First-principles data

amorphous InGaZnO4, O atom (bonded to 2 In and 1 Ga at 1.82 to 2.12 Å), defect-free, quenched sample 1 | r2SCAN with semicore states (remark: such values missed their lab check; a learned potential made the glass) | quadrupole coupling C_Q of ¹⁷O 3.97 MHz